The recoil ejection of Cl from the surface of H-passivated Si₀.₅Ge₀.₅(100)-2×1 (one H on every dimer atom) after an uptake of 1.6 HCl/nm² (primary knock-on atom Cl in the topmost position, 1 Cl–Si bond to the slab, directed along the normal toward vacuum, 1.22 nm² cell, 0 K) was studied in r2SCAN (remark: not checked against measurements), where its neutral Cl removal energy at frozen geometry equals 4.13 eV.
Within scalar-relativistic MP2, a single gas-phase pair of neutral Fe and Hf atoms (lowest-energy state found, with respect to the isolated atoms) (remark: not checked against measurements; lacks spin-orbit coupling, which matters here; far from CCSD(T), as second order isn't enough) is found to have a pair potential V(r) at r = 1.4 Å of 4.734 eV and a pair potential V(r) at r = 1.6 Å of -6.326 eV.
the reaction of HF with SiH₃Br in water to give HBr and SiH₃F (pure water as a continuum only, non-dissociated solutes at 1 mol/L) was studied in r2SCAN-D4/SMD//B3LYP-D4 (remark: checked against only a few measurements; the continuum hydrates HF too weakly), where its Δ_rG(25 °C) equals -28.6 kJ mol⁻¹.
Within r2SCAN, a Ga atom (bonded to 4 O; 3.96 Å from the defect) at interstitial H (charge -1; as H on metal; nearest metals In at 1.9 Å, In at 2.2 Å, Ga at 2.6 Å, Ga at 2.6 Å and Zn at 2.8 Å) in amorphous InGaZnO₄ (a-InGaZnO₄) (remark: not checked against measurements; a learned potential made the glass; usually not the lowest form at this charge; without the cell's charged background, about 0.2 eV higher per unit of positive charge; with the core hole its sign may differ) is found to have an initial-state contribution to the Ga 1s binding energy shift from the average over Ga atoms in the defect-free film of -0.24 eV and an initial-state gallium 1s core-electron binding energy minus that of the same atom without the defect of 0.06 eV.
N atom transfer from adsorbed CCN to the Al-terminated RuAl(100) surface, leaving C2* was studied in rev-vdW-DF2 (remark: this method missed its lab check; a much lower path may exist), where its transition-state energy relative to the adsorbed reactant equals 2.38 eV.
Within r2SCAN+rVV10, layered hexagonal Zn₀.₆₇Mg₀.₃₃O with Ge donors on 2.08% of the cation sublattice and compensating metal-site vacancies on 2.08% of it, flat layers imposed (fully relaxed Zn₃₀Mg₁₆GeO₄₈ supercell, one special quasi-random structure) is found to have a V/N_cation of 22.15 Å^3 and a c/a axial ratio of 1.259.
Within r2SCAN + transition-state theory with a kT/h prefactor, a near-interface N dangling bond back-bonded to two Si for Si₂N₂O on Si(001) (4.6 Å into the amorphous Si2N2O from interface 1, total charge 0, reaction: N-H → bare N + H on a nearby anion) (remark: one path at one site in one model; not checked against measurements) is found to have a base-10 logarithm of the zero-point-corrected forward rate in s⁻¹ at 125 °C of -20.2, a base-10 logarithm of the zero-point-corrected forward rate in s⁻¹ at 400 °C of -6.5, a log10(k_reverse [s⁻¹]) at 125 °C, incl. ZPE of 4.9 and a log10(k_reverse [s⁻¹]) at 400 °C, incl. ZPE of 8.4.
An N atom (in CH4Cl2HfN; bonded to H, C and Hf; accepting an H bond from O) of the adsorbed product of the step O-HfCl3* + MeNH2 → O-HfCl2(NHMe)* + HCl (earlier: HfCl4 binds at O-H and loses Cl as HCl) on α-cristobalite SiO₂(101) with 4.9 Q³ silanols/nm² (at a coverage of 0.61/nm²) was studied in HSE06 ΔSCF on r2SCAN+rVV10 geometries (remark: not checked against measurements; the product may have lower forms), where its core-level N 1s binding-energy shift (relative to N bonded to 2 H and C in gaseous MeNH2) equals -1.29 eV.
AlN(0001), with NH2 on three in four of the top Al atoms and NH3 on the rest, after replacing 3.0 NH2 per nm² by F (1.00 nm² cell) was studied in HSE06//r2SCAN+rVV10 (remark: the polar slab has an unscreened field), where its modification-induced vacuum level shift, measured against the potential deep inside the slab equals 0.53 eV.
A surface Al atom (bonded to 5 O, and to Cl of the adsorbate; 1.7 Å below the adsorbate-free surface's top heavy atom; one of 2 alike) beside the adsorbed product of the step O-H* + HfCl4 → O-HfCl3* + HCl on hydroxylated α-Al₂O₃(11̄02) (4.1 terminal OH/nm², 4.1 bridging OH/nm²) (at a coverage of 0.82/nm²) was studied in r2SCAN ΔSCF on r2SCAN+rVV10 geometries (remark: its lab check passed, but had no case like this; the product may have lower forms), where its Al 2p3/2 relative binding energy (substrate line set to zero) equals 0.15 eV, its Al 2p3/2 initial-state shift vs. the substrate line equals 0.14 eV and its final-state component of the Al 2p3/2 CLS (referenced to the substrate line) equals 0.01 eV.
Within ωB97X-D3(BJ), gaseous MoO2(SiCl3)Cl (remark: a species has a lower, rearranged form) is found to have an electric dipole moment of 1.07 D.
the CsCl-type RuAl(110) / about 10 Å of melt-quenched Ta2N / CsCl-type RuAl(110) junction (min. energy over 3 small samples, stack read from bottom to top, orientation relationship: close-packed rows parallel) was studied in r2SCAN (remark: this method missed its lab check; a learned potential made the glass; the film has at least partly crystallized; it has moments that may be an artifact), where its unrelaxed work of separation at the weakest rigid cut equals 4.26 J m-2, its W_sep (relaxed) at the weakest rigid cut equals 4.08 J m-2, its rigid work of separation (between the lower RuAl and the Ta2N) equals 5.41 J/m² and its rigid work of separation (between the Ta2N and the upper RuAl) equals 4.97 J/m².